| formula | symmetry | system | functional | result |
|---|---|---|---|---|
| RbMoTeO6 | P312 | - | HSE06 | electronic DOS in a window of about ±0.2 eV centered on the Fermi energy 0.167 states/eV per atom |
| La2CdSi | Fm-3m | - | BLYP | electronic DOS in a window of about ±0.2 eV centered on the Fermi energy 0.833 states/eV per atom; mean carrier speed at the Fermi energy 3.269 10⁵ m/s |
| SrSnP | P4/nmm | - | r²SCAN | electronic DOS in a window of about ±0.2 eV centered on the Fermi energy 0.263 states/eV per atom |
| CaLuZn | I4mm | on the lattice of CaLaZn | LDA+SOC | electronic DOS in a window of about ±0.2 eV centered on the Fermi energy 0.953 states/eV per atom; mean carrier speed at the Fermi energy 3.001 10⁵ m/s |